Relaxed structures from a DFT study of these cases:
- Ga in place of one Sc atom in the top plane of the Sc-terminated ScSi(010) surface; axes c < a < b
- Ga in place of one Sc atom 2.6 Å below the Sc-terminated ScSi(010) surface; axes c < a < b
- Ga in place of one Sc atom 4.8 Å below the Sc-terminated ScSi(010) surface; axes c < a < b

They can include metastable forms, forms that only their symmetry keeps from distorting, and reference structures, such as a clean host or a free molecule. Many lattices were held, and may come from another functional. Learned potentials proposed many of the starting structures, and made any amorphous part.

A slab (1 Ga, 23 Sc and 24 Si atoms), relaxed in rev-vdW-DF2 with the first 16 atoms held:
48
Lattice="7.9506 0 0 -3.9753 7.3165 0 0 0 26.1" pbc="T T F"
Sc 1.988 2.744 5.5
Sc 5.963 2.744 5.5
Sc -1.988 6.402 5.5
Sc 1.988 6.402 5.5
Si 0 0.915 6.062
Si 3.975 0.915 6.062
Si 0 4.573 6.062
Si 3.975 4.573 6.062
Si 0 2.744 7.682
Si 3.975 2.744 7.682
Si 0 6.402 7.682
Si 3.975 6.402 7.682
Sc 1.988 0.915 8.244
Sc 5.963 0.915 8.244
Sc -1.988 4.573 8.244
Sc 1.988 4.573 8.244
Sc -0.001 2.743 10.431
Sc 3.973 2.743 10.431
Sc -0.002 6.4 10.431
Sc 3.974 6.401 10.431
Si 1.986 0.913 11.006
Si 5.961 0.913 10.993
Si -1.99 4.573 10.998
Si 1.986 4.57 10.998
Si 1.986 2.743 12.617
Si 5.961 2.742 12.6
Si -1.989 6.4 12.617
Si 1.985 6.401 12.601
Sc -0.002 0.913 13.19
Sc 3.973 0.914 13.19
Sc -0.002 4.571 13.173
Sc 3.973 4.572 13.173
Sc 5.959 2.749 15.343
Sc 1.984 6.396 15.344
Sc 1.984 2.709 15.395
Sc -1.992 6.435 15.395
Si -0.004 4.573 15.904
Si 3.971 4.573 15.904
Si -0.015 0.914 15.95
Si 3.982 0.914 15.951
Si -0.019 2.756 17.559
Si 3.986 2.756 17.559
Si 0.011 6.389 17.56
Si 3.957 6.389 17.56
Sc 5.959 0.914 18.02
Sc -1.992 4.58 18.003
Sc 1.984 4.565 18.003
Ga 1.982 0.915 18.327

A slab (1 Ga, 23 Sc and 24 Si atoms), relaxed in rev-vdW-DF2 with the first 16 atoms held:
48
Lattice="7.9506 0 0 -3.9753 7.3165 0 0 0 26.1" pbc="T T F"
Sc 1.988 2.744 5.5
Sc 5.963 2.744 5.5
Sc -1.988 6.402 5.5
Sc 1.988 6.402 5.5
Si 0 0.915 6.062
Si 3.975 0.915 6.062
Si 0 4.573 6.062
Si 3.975 4.573 6.062
Si 0 2.744 7.682
Si 3.975 2.744 7.682
Si 0 6.402 7.682
Si 3.975 6.402 7.682
Sc 1.988 0.915 8.244
Sc 5.963 0.915 8.244
Sc -1.988 4.573 8.244
Sc 1.988 4.573 8.244
Sc -0.003 2.744 10.432
Sc 3.975 2.744 10.431
Sc -0.001 6.402 10.443
Sc 3.974 6.402 10.443
Si 1.986 0.89 10.982
Si 5.961 0.919 11.003
Si -1.989 4.569 11.002
Si 1.986 4.597 10.982
Si 1.986 2.743 12.514
Si 5.961 2.745 12.611
Si -1.988 6.404 12.622
Si 1.987 6.4 12.622
Sc 0.006 0.928 13.198
Sc 3.966 0.928 13.198
Sc 0.007 4.56 13.199
Sc 3.966 4.56 13.199
Ga 1.989 2.74 15.155
Sc 5.96 2.748 15.363
Sc -1.989 6.404 15.373
Sc 1.985 6.408 15.374
Si -0.027 0.928 15.952
Si 3.998 0.927 15.953
Si -0.026 4.567 15.954
Si 3.998 4.569 15.954
Si -0.003 6.407 17.607
Si 3.974 6.408 17.607
Si -0.06 2.748 17.658
Si 4.03 2.749 17.659
Sc 1.985 1.011 17.867
Sc 1.985 4.486 17.865
Sc 5.96 0.901 18.046
Sc -1.99 4.596 18.046

A slab (1 Ga, 23 Sc and 24 Si atoms), relaxed in rev-vdW-DF2 with the first 16 atoms held:
48
Lattice="7.9506 0 0 -3.9753 7.3165 0 0 0 26.1" pbc="T T F"
Sc 1.988 2.744 5.5
Sc 5.963 2.744 5.5
Sc -1.988 6.402 5.5
Sc 1.988 6.402 5.5
Si 0 0.915 6.062
Si 3.975 0.915 6.062
Si 0 4.573 6.062
Si 3.975 4.573 6.062
Si 0 2.744 7.682
Si 3.975 2.744 7.682
Si 0 6.402 7.682
Si 3.975 6.402 7.682
Sc 1.988 0.915 8.244
Sc 5.963 0.915 8.244
Sc -1.988 4.573 8.244
Sc 1.988 4.573 8.244
Sc 3.974 2.745 10.418
Sc 3.973 6.398 10.417
Sc -0.002 2.793 10.47
Sc -0.002 6.351 10.47
Si 1.985 0.913 10.993
Si 5.962 0.913 10.993
Si -2.019 4.572 10.957
Si 2.016 4.571 10.957
Si 1.991 2.75 12.582
Si 5.955 2.75 12.582
Si -1.994 6.392 12.581
Si 1.989 6.391 12.581
Sc -0.003 0.909 13.169
Sc 3.973 0.916 13.17
Sc 3.972 4.572 13.175
Ga -0.004 4.559 13.398
Sc 1.968 2.749 15.342
Sc 5.973 2.749 15.343
Sc -1.976 6.385 15.342
Sc 1.967 6.385 15.342
Si -0.005 0.911 15.905
Si 3.97 0.905 15.905
Si 3.97 4.567 15.903
Si -0.005 4.566 16.02
Si -0.004 2.71 17.621
Si 3.971 2.739 17.585
Si -0.005 6.422 17.621
Si 3.971 6.394 17.585
Sc 1.983 0.908 17.975
Sc 5.958 0.908 17.975
Sc -2.002 4.566 17.973
Sc 1.992 4.567 17.973
